With r2SCAN on HSE06 geometries, we obtain for substitutional Pt on the Ga site in wurtzite GaN (charge 0, spin 3/2, about C3v symmetry, nucleus: N with 3 Ga at 1.93 to 1.94 Å and 1 Pt at 2.10 Å, 2.1 Å from the atom with the most spin, mean of 4 alike) (remark: in a test radical the isotropic part was over 25% off the all-electron value) an isotropic ¹⁴N hyperfine coupling a of 13.1 MHz and an axial ¹⁴N hyperfine coupling b (A∥ = a + 2b) of 3.23 MHz.

Calculations on substitutional C on the Si site neighboring H at an interstitial site in beta-Si3N4 (charge 0, spin 1/2, about Cs symmetry, nucleus: N with 1 C at 1.44 Å and 2 Si at 1.77 Å, 1.44 Å from the atom with the most spin) with DD-PBE0 on HSE06 geometries (remark: this charge is never the stable one) yield an isotropic ¹⁴N hyperfine coupling a of -2.15 MHz, an axial ¹⁴N hyperfine coupling b (A∥ = a + 2b) of 4.45 MHz and a net spin on the atom (in its Voronoi cell) of 0.081 electrons.

With r2SCAN on HSE06 geometries, we obtain for substitutional B on the Si site in sinoite (Si2N2O) (charge +1, spin 1, about C1 symmetry, nucleus: N with 1 B at 1.65 Å and 2 Si at 1.80 to 1.82 Å, 2.66 Å from the atom with the most spin) (remark: in a test radical the isotropic part was over 25% off the all-electron value) an isotropic ¹⁴N hyperfine coupling a of 22.0 MHz and an axial ¹⁴N hyperfine coupling b (A∥ = a + 2b) of 16.5 MHz.

Calculations on substitutional F on the C site neighboring substitutional N on the C site in 4H-SiC in No. 186 (4H polytype, charge +1, spin 1/2, on the hexagonal site of C and the quasi-cubic site of C, about C1 symmetry, nucleus: N with 4 Si at 1.83 to 1.94 Å, part of the defect, 3.95 Å from the atom with the most spin) with PBEsol on HSE06 geometries (remark: this charge is never the stable one) yield an isotropic ¹⁴N hyperfine coupling a of -0.02 MHz, an axial ¹⁴N hyperfine coupling b (A∥ = a + 2b) of 0.11 MHz, a quadrupole coupling eQVzz/h of ¹⁴N of -1.04 MHz and a net spin on the atom (in its Voronoi cell) of 0.003 electrons.

With DD-PBE0 on HSE06 geometries, we obtain for a vacant N site in hexagonal BN (at the measured lattice, charge 0, spin 1/2, about Cs symmetry, nucleus: N with 3 B at 1.44 to 1.48 Å, 2.81 Å from the atom with the most spin, mean of 2 alike) an isotropic ¹⁴N hyperfine coupling a of -1.96 MHz, an axial ¹⁴N hyperfine coupling b (A∥ = a + 2b) of 0.27 MHz, a quadrupole coupling eQVzz/h of ¹⁴N of 0.89 MHz and a net spin on the atom (in its Voronoi cell) of 0.004 electrons.

Calculations on H at an interstitial site neighboring H at an interstitial site in wurtzite AlN in No. 186 (charge -1, spin 1/2, about C3v symmetry, nucleus: N with 4 Al at 1.84 to 1.92 Å, 2.14 Å from the atom with the most spin, mean of 3 alike) with r2SCAN on HSE06 geometries (remark: this charge is never the stable one; in a test radical the isotropic part was over 25% off the all-electron value) yield an isotropic ¹⁴N hyperfine coupling a of 21.8 MHz and an axial ¹⁴N hyperfine coupling b (A∥ = a + 2b) of 4.95 MHz.

With r2SCAN on HSE06 geometries, we obtain for N on O's site next to interstitial H in α-quartz SiO2 in P3221 (charge +1, spin 1/2, about C1 symmetry, nucleus: N with 1 H at 1.03 Å and 2 Si at 1.80 to 1.81 Å, part of the defect and with the most spin) (remark: in a test radical the isotropic part was over 25% off the all-electron value) an isotropic ¹⁴N hyperfine coupling a of 54.9 MHz and an axial ¹⁴N hyperfine coupling b (A∥ = a + 2b) of 41.0 MHz.